{"formula": "CH2C(CH2)NCHC adsorbate on the silicon-terminated (111) face of NiSi2 already covered by 15.6 additional silicon atoms per square nanometer", "case": "surface cell area 1.15 nm²", "xc": "rev-vdW-DF2", "remark": "the surface itself rearranges", "shortest bond from adsorbate C to surface Si [Å]": 1.84, "longest C-C bond length within the adsorbate [Å]": 1.49, "longest C-N bond length within the adsorbate [Å]": 1.39}
{"formula": "CH adsorbed on the silicon-terminated (112) face of tetragonal WSi2 already covered with 4.8 chlorine atoms per square nanometer", "case": "surface cell area 1.24 nm²", "xc": "rev-vdW-DF2", "shortest bond from adsorbate C to surface Si [Å]": 1.81, "shortest bond from adsorbate C to surface W [Å]": 2.29, "C-H bond length within the adsorbate [Å]": 1.10}